{"formula": "wurtzite-stannite MgCu₂SiSe₄", "case": "In_Si defect, 1 in 4", "xc": "rMS-RPBEl", "remark": "doubtful: it includes the strain energy of another functional's geometry", "substitution energy [eV]": 0.20}
{"formula": "L12 FePd3", "sg": "Pm-3m", "case": "Cd substituting for Fe, 1 in 8", "xc": "DFT-r2SCAN", "substitution energy [eV]": -0.52}
{"formula": "Y₄TaN₅", "sg": "I4", "case": "As_N defect (6-fold site), 1 in 20", "xc": "SCAN+rVV10", "remark": "doubtful: it includes the strain energy of another functional's geometry", "substitution energy [eV]": 3.58}
{"formula": "ordered VPtS₁.₅Se₂.₅", "sg": "Cm", "case": "P_S defect (site 2 of 3), 1 in 6", "xc": "PET-OMat-S+D3(BJ) (machine-learned potential)", "substitution energy [eV]": 0.73}